First-principles data

compound & symmetry & system & experiment & functional & remark & result \\
\hline
Ru$_2$YSrSi$_2$ & #99 & - & - & PET-OMat-S (machine-learned potential) & - & VRH shear modulus G 38.62 GPa; Young's modulus (Voigt–Reuss–Hill average) 92.00 GPa; elastic constant C$_{11}$ 171.8 GPa; elastic constant C$_{12}$ 51.25 GPa; elastic constant C$_{13}$ 29.26 GPa; elastic constant C$_{33}$ 33.22 GPa \\
Sr2Ag2AsPO8 & Amm2 & - & - & HSE06 & - & E$_f$ -1.99 eV/atom \\
Al$_3$CuNiRu & #99 & - & - & r2SCAN+rVV10 & - & E$_f$ -0.57 eV/atom \\
Zn$_4$YBa & #71 & - & - & PBEsol & - & incompressibility 50 GPa \\
B4PAsSb2 & R3m & +1% uniaxial strain along [11-20] & - & PET-OMAD-S+D3(BJ) (machine-learned potential) & - & volume per atom 14.8 Å3/atom \\
Zn$_4$Hg$_2$S$_5$Se & #160 & - & - & PBEsol & - & minimum optical phonon frequency ω$_{min}$ at the Γ point (imaginary modes negative) 21.79 cm⁻¹ \\
RhCr & #123 & - & - & r2SCAN & - & DOS near E$_F$ (about ±0.2 eV) 0.784 states/eV per atom; mean carrier speed at the Fermi energy 4.633 10⁵ m/s \\
Cu$_2$AgAu$_3$ & #123 & - & - & HSE06 & - & DOS near E$_F$ (about ±0.2 eV) 0.216 states/eV per atom \\
SnRhSr & #129 & - & - & r2SCAN+SOC & - & E$_f$ -0.68 eV/atom \\
Pt$_2$YBa & #123 & keeping the CaYPt$_2$ lattice & - & r2SCAN & - & average nearest-neighbour interatomic distance 2.948 angstrom; average distance from the Ba site to its 14 nearest neighbors 3.310 angstrom \\
MgNi2In & P4/mmm & - & - & r2SCAN+SOC & - & calculated E$_{gap}$ 0.00 eV \\
InCsTe$_2$ & #5 & - & - & PBEsol & doubtful & cell parameter a 13.75 angstrom \\
Bi2GeO5 & Cmc21 & - & Bi2GeO5 (orthorhombic, Cmc21): optical gap = 3.35 eV (powder, nanostructure, from absorption edge near 370 nm, nanosheet microflowers, UV-vis diffuse reflectance) & HSE12s & - & calculated direct gap E$_g$,dir 4.018 eV \\
SnPb$_2$SiAs$_4$ & #82 & - & - & HSE06 & - & calculated direct gap E$_g$,dir 0.623 eV; hole effective mass m$_h$* harmonically averaged over directions 0.452 m₀ \\
Mg4Hg3S6Se & R3m & at 1 GPa & - & HSE06 & - & calculated direct gap E$_g$,dir 1.095 eV \\
Zn$_3$CdSe$_4$ & #160 & - & - & HSE06 & - & minimum optical phonon frequency ω$_{min}$ at the Γ point (imaginary modes negative) 35.53 cm⁻¹ \\